Calculated properties

YAG (Y<sub>3</sub>Al<sub>5</sub>O<sub>12</sub>), substitutional Co on the Al site (Co<sub>Al</sub>), on the 16a site with 6 O neighbours at a mean 1.92 Å / r²SCAN / Bader charge of the Co atom (defect charge +1) 1.74 e / Bader charge of the Co atom (defect charge 0) 1.54 e / Bader charge of the Co atom (defect charge -1) 1.38 e / Bader charge of the Co atom (defect charge -2) 0.88 e
clean (100) surface of CoO, top Co atom (originally bonded to 5 O) carrying 1 acnac (the surface has 1 H on its O atoms; acnac = 4-iminopent-2-en-2-olate), 1.42 nm² cell / r2SCAN+rVV10 (remark: another spin state is close in energy) / Bader charge of the Co atom 1.33 e / total Bader charge of the ligands -0.69 e / outward displacement of the Co atom 0.12 Å / length of the Co atom's shortest bond to the surface 2.07 Å / number of the Co atom's remaining bonds to the surface 3